First-principles data

At the r2SCAN+rVV10 level, KYO2 in R-3m shows a V/N of 15.8 A^3/atom.
At the r2SCAN+rVV10 level, hexagonal Cr5Si3 in P63/mcm shows a net spin moment of 0.33 μB/atom.